Calculated properties

We ran harmonic transition-state theory on r2SCAN+rVV10//rev-vdW-DF2 on the reaction N2H4* → NH2NH* + H* on Ru(0001) precovered with 11.8 O per nm² (1.02 nm² cell) (remark: the same calculation in rev-vdW-DF2 missed its lab check on clean surfaces' barriers) and found that its 200 °C forward rate constant, log10(k/s⁻¹) is -1.6, its 300 °C forward rate constant, log10(k/s⁻¹) is 1.0, its 400 °C forward rate constant, log10(k/s⁻¹) is 2.9 and its log10 k<sub>b</sub> (s⁻¹ per site, unit coverages) at 300 °C is 0.6. We ran B2GP-PLYP-D3(BJ)//ωB97X-D3(BJ) on the gas-phase ion-pair formation e⁻ + ZnCpCl → ZnCl⁻ + Cp⁺ + e⁻ (remark: not checked against measurements) and found that its thermochemical reaction threshold ΔE(0 K) is 9.01 eV. When the reaction C6H6N* + H2O → aniline + OH* at a full inhibitor layer of aniline (bound by aniline + OH* → C6H6N* + H2O; 4.5 per nm²) on a-Al<sub>2</sub>O<sub>3</sub> (7.2 OH/nm²) (1.11 nm² supercell) is calculated with r2SCAN+rVV10 (remark: one patch of a glass that a learned potential made; the slab has a lower form), the Bader charge of the reacting Al atom at the transition state is 2.56 e, the Bader charge of the reacting N atom at the transition state is -1.44 e, the Bader charge of the reacting O atom at the transition state is -1.31 e and the Bader charge of the reacting H atom at the transition state is 0.58 e. We ran r²SCAN on InAs (F-43m) at a substitutional Si doping level of 5.6×10²⁰ cm⁻³ (In-site dopant fraction x = 3.12%) (periodic impurity array (q = 0), undoped r2SCAN+rVV10 latt. params., w/o SOC) (remark: the same calculation in HSE06 missed its lab check) and found that its increase in the optical gap ΔE<sub>g</sub>,opt (undoped host, rigid bands, equal electron density) is 1.426 eV, its Drude effective mass of the dopant-free host with as many conduction electrons, modelled with rigid bands is 0.237 m0 and its unscreened free-carrier plasma energy from rigid filling of the undoped host's conduction bands to the same electron concentration is 1.80 eV.